## bismuth sulphide, 2D slab, constrained to the Bi₂Se₃ lattice
r²SCAN results
conduction band minimum below the vacuum level: 5.6 eV

## SnGeO2, sheet
rev-vdW-DF2 results
conduction band minimum below the vacuum level: 4.0 eV

## Sc₄O₃Se₃, 2D slab
LAK results
conduction band minimum below the vacuum level: 4.6 eV

## gallium monosulfide, 2D slab, constrained to the GaSe lattice
r²SCAN+D3(BJ) results
conduction band minimum below the vacuum level: 4.3 eV